Calculated properties

Within transition-state theory on rev-vdW-DF2//r²SCAN+rVV10 (no better than guessing on published processes), the initial uptake of bis(ethylbenzene)molybdenum after the inhibitor butanal (100 Pa; a layer with a one-molecule gap in each cell wherever it stays) on uncovered TiN(100) compared with amorphous Al2O3 having an OH density of 7.2 nm⁻² (at 10 Pa precursor) (remark: this method missed its lab check on sticking probabilities; first steps on ideal surfaces, not a film's selectivity; one patch of a glass that a learned potential made; the limits are for a further step that takes 1 s or no time; the slab has a lower form; this approach missed its lab check on selectivity; uptake on Al2O3 is rough; uptake on TiN(100) is rough) is found to have a lower bound of log10 of the TiN(100)-to-Al2O3 uptake-rate ratio at 250 °C of -5.3, a lower bound of log10 of the TiN(100)-to-Al2O3 uptake-rate ratio at 350 °C of -3.9, a log10 of the TiN(100)/Al2O3 uptake rate ratio, upper limit, at 250 °C of -2.0 and a log10 of the TiN(100)/Al2O3 uptake rate ratio, upper limit, at 350 °C of 1.1.